Simulation summary

[HSE06] La3TiAl2O9 (P-3m1), under 6 GPa: maximum local spin moment = 0.810 μ_B
[MS2] Co6TiSi4 (P-6m2), under 8 GPa: DOS within ~0.4 eV of E_F = 0.642 states/eV per atom
[HSE06+D3(BJ)] C17H15NO4 (P1): calculated lowest direct bandgap = 3.541 eV, hole effective mass (harmonic mean over directions) = 3.704 m_e
[HSE06] Ba2La2Cu2Se3S3 (Pm), +4.5% biaxial strain in the (001) plane, other dimensions held: calculated lowest direct bandgap = 1.958 eV, E(ε) − E(0) = 35.42 meV atom⁻¹, mean in-plane stress (negative in compression) = 4.019 GPa
[OFR2] PdAg6 (R-3m): DOS within ~0.2 eV of E_F = 0.268 states/eV per atom
[r2SCAN] Zr2IrCo (R-3m): DOS within ~0.4 eV of E_F = 0.501 states/eV per atom, maximum local spin moment = 1.653 μ_B
[rev-vdW-DF2] Zr2VSSe5 (P3m1): E_f = -1.14 eV atom⁻¹
[PBEsol] Ag2SnBiTe4 (Cmmm): volume per atom = 27.8 Å^3/atom
[PET-OMat-S+D3(BJ) (machine-learned potential)] CBrAs (R3m): volume per atom = 28.5 Å^3/atom
[SevenNet-l3i5 (machine-learned potential)] LaBi2 (Cmmm): lowest optical phonon frequency at Γ (imaginary shown as negative) = 25.91 cm-1
[LDA] TaV2MoO6 (R3), (0001) plane strained biaxially by -0.8% (remark: doubtful: the cells may differ in a second way, such as a distortion that only some of them made, so their differences needn't come from the stated change): net spin moment = 0.31 μ_B/atom
[r2SCAN] Mo4IrRhCu2 (P4/mmm), biaxially strained by -4.5% in the (001) plane, cell otherwise fixed: average nearest-neighbor distance ⟨d_NN⟩ = 2.509 Å, smallest first-neighbour distance of rhodium = 2.509 Å, longest Rh–X distance (X = first-shell neighbor) = 2.705 Å